Simulation summary

## reaction Ru(Me-amd)2(CO)2(g) + 2 N2H4(g) → Ru(s) + 8 HCN(g) + 2 CO(g) + 9 H2(g), Me-amd: N,N'-dimethylacetamidinate
rev-vdW-DF2 results
remark: this method missed its lab check, putting depositions too far uphill
reaction energy (electronic): 14.25 eV
reaction free energy at 200 °C with each gas at 1 bar: 1.01 eV
reaction free energy at 300 °C with each gas at 1 bar: -1.19 eV
reaction free energy at 400 °C with each gas at 1 bar: -3.42 eV